crystal	space group	case	theory	remark	result
ferroelectric orthorhombic hafnia	-	strontium at the hafnium position, spin state with total moment 1 μB for defect charge +1 and 0 μB for defect charge 0	HISS + one-dimensional multiphonon theory with HSE06 coupling	the same atoms are lower as another defect; near or past the s-wave limit, so it only shows fast capture; such values missed their lab check badly, and real capture can be far faster	hole-capture cross section of the 0 charge state at 300 K, direct multiphonon process 2.5e-14 cm²
4H-silicon carbide	P63mc, No. 186	gallium at the silicon position complexed with an interstitial hydrogen atom, quasi-cubic Si site, spin moment 1 μB in charge state -1 and 0 μB in charge state -2	HSE06 + one-dimensional multiphonon theory	one charge is never the lowest (negative U); the pair isn't bound at some charges; such values missed their lab check badly, and real capture can be far faster	σ_n(T = 300 K) for direct multiphonon capture of an electron at a defect of charge -1 5.2e-18 cm²; σ_n(T = 150 K) for direct multiphonon capture of an electron at a defect of charge -1 1.1e-18 cm²; σ_n(T = 450 K) for direct multiphonon capture of an electron at a defect of charge -1 1.3e-17 cm²; nonradiative electron capture coefficient at 300 K, direct multiphonon emission, for a center initially in charge state -1 1e-10 cm³/s; E_a of the electron capture cross section around 300 K, defect initially in charge state -1 0.06 eV